DFT results

| Formula | Symmetry | System | Method | Result |
|---|---|---|---|---|
| In₃GaS₄Te₂ | No. 1 | - | SCAN+rVV10 | formation energy -0.6 eV/atom |
| half-Heusler TiCoAs | - | at 4 GPa | SCAN | computed E_gap 1.6 eV |